Computed values

SnZnS₂, 2D sheet by GLLB-SC -> me* 0.60 m0